First-principles data

trigonal TaCrC (tantalum chromium carbide) in P3m1, -0.75% isotropic strain within the (11-20) plane
functional: DFT (r2SCAN)
lowest zone-center optical phonon frequency (negative if imaginary): 188.8 cm^-1

MgLi2TiSe4 in I-4
functional: r2SCAN+D3(BJ)-ATM
hole effective mass (harmonic mean over directions): 1.223 m_e

orthorhombic AsB4PSb2 in Pmm2
functional: DFT (r2SCAN)
cell length a: 3.501 Å
lattice parameter b: 3.504 Å
unit-cell edge length c: 9.967 Å
theoretical density: 5.332 g cm⁻³
mean distance to the closest neighbouring atom: 2.124 Å
smallest first-neighbour distance of phosphorus: 2.047 Å

cubic HfAgZn2 intermetallic in Fm-3m
functional: mBEEF
volume per atom: 16.2 A^3/atom